Simulation summary

With r²SCAN+rVV10, we obtain for the band of the C-H stretch of CH3 bonded to N (one mode per cell) at the reacting site after the step B-O-H* + Hf(NMe2)4 → B-O-Hf(NMe2)3* + HNMe2 (earlier: BCl3 binds at O-H and loses Cl as HCl, then H2O replaces the grafted group's Cl with OH, releasing HCl (twice)) on α-cristobalite SiO2(101) slab bearing 4.9 single silanols (≡Si-OH) per square nanometer of surface (cell covering 1.6 square nanometres) (remark: the product may have lower forms) an average bond length for the stretching mode of 1.099 Å and a longitudinal interatomic force constant (Cartesian IFC) of the bond of 28.1 eV/Å².
Calculations on an O atom (bonded to 1 H at 0.99 Å and 2 Al at 1.78 to 1.79 Å; bonded to the added H; 2.1 Å into the amorphous Al2O3 from the interface) at interstitial H (charge +1; 1.5 Å into the amorphous Al2O3 from the interface) in a stack of Al2O3 on (001)-oriented Si with r²SCAN ΔSCF on HSE06 geometries (remark: atoms' shifts narrowly missed their lab check; one small model of the interface) yield an O 1s binding energy shift relative to the average inside the defect-free amorphous Al2O3 of 2.42 eV.
Calculations on an O atom (bonded to 2 Ga and 1 Zn; 3.62 Å from the defect) at an O vacancy (charge +2; the missing O was bonded to 2 Ga and 2 Zn; nearest metals Ga at 1.8 Å, Ga at 2.0 Å, Zn at 2.1 Å, Zn at 2.6 Å and Zn at 3.4 Å) in Ga-Zn-O in the amorphous phase (Ga:Zn at. ratio 1:1) with HSE06 on r²SCAN geometries (remark: such values missed their lab check; a learned potential made the glass) yield a ¹⁷O C_Q of 5.83 MHz.
Calculations on the Ta(NH)I3 adsorbate on an ε-TaN(10-11) slab with N termination with r²SCAN+rVV10//rev-vdW-DF2 (remark: the same calculation in rev-vdW-DF2 missed its lab check; a pose with a barely broken bond is lower; some starts fell apart, so it may be short-lived) yield a formation energy ΔEf with respect to solid tantalum and gaseous HI, NH3 and H2 of -7.09 eV.